DFT results

We ran DFT (r2SCAN) on ScMgGa2 in Amm2 and found that its formation energy per atom is -0.44 eV/atom.
When the (100) surface of HfO2 in Pca2_1 is calculated with DFT (r2SCAN), the specific surface energy is 1.70 J/m^2.
We ran r²SCAN+rVV10 on Ag2H3C6O4SCl in P21/c and found that its shear modulus μ is 6 GPa and its elastic modulus is 18 GPa.
We ran r²SCAN+rVV10 on Se4VW in Pmmn and found that its magnetic moment is 0.00 μB per atom.
We ran DFT (r2SCAN) on BaO9TeW2 in Pnma and found that its formation energy per atom is -2.29 eV/atom.
We ran DFT-LDA on the (001) surface of AgInS4Zn2 in I-42m and found that its specific surface energy is 0.74 J/m^2.
When the (10-10) surface of NiAs-type PtSb in P63/mmc is calculated with DFT (r2SCAN), the specific surface energy is 0.61 J/m^2.
When Co2Ga9Y3 in Immm is calculated with DFT (r2SCAN), the maximum magnetic moment on an individual atom is 1.19 μ_B, the magnetic polarization J is 0.00 T, the abs((N_↑ − N_↓)/(N_↑ + N_↓)) at EF is 0.00 % and the energy by which FM order is favored over the best competing order is -39 meV per magnetic atom.